At the HSE06 on r2SCAN geometries level, an In atom (bonded to 6 O at 2.12 to 2.57 Å) in amorphous In-Ga oxide (In:Ga = 2:1) (defect-free, quenched sample 4) (remark: such values missed their lab check, which had only other elements; a learned potential made the glass) shows a C_Q (e²qQ/h) of ¹¹⁵In of 196 MHz.
According to r2SCAN+rVV10, the band of the scissor of SbH2 bonded to Si (one mode per cell) at the reacting site after the step SbH3(g) → SbH2* + H* (at the two atoms of one dimer (bare Si and bare Si)) on clean Si(001)-2×1 (2.4 nm² cell) (remark: not checked against measurements; the product may have lower forms) has an IIR per cell (E ⊥ surface) of 0.0 km/mol.
According to HSE06-D3(BJ)//r2SCAN+rVV10, the ligand transfer O* + Hacnac → O-H* + acnac* (acnac = 4-iminopent-2-en-2-olate), which hands acnac to a top Mg atom (originally bonded to 5 O) on bare MgO(100) (1.41 nm² cell) (remark: not checked against measurements; the ligand ends on another atom) has an Ea from the adsorbed state of 0.35 eV, a transition-state energy relative to the separated reactants of -0.94 eV, a transition-state energy relative to the final state, ETS − EFS of 0.13 eV and an effective barrier, defined as the largest rise from any state to a later state of 0.35 eV.
At the r2SCAN+rVV10 level, an I atom (bonded to Ti of the surface; one of 4 alike) of reacted SiI4 (split into Si (on Si and Ti) and 4 × I (on Ti)) on clean C54-TiSi₂(001) (areal coverage of 0.64 per square nanometer) (remark: the thin slab distorts; the surface is metastable, as it has a lower form; other products may be lower) shows a distance from adsorbate I to the bonded surface Ti atom of 2.63 Å and a perpendicular height above the outermost heavy atom of the adsorbate-free substrate of 2.7 Å.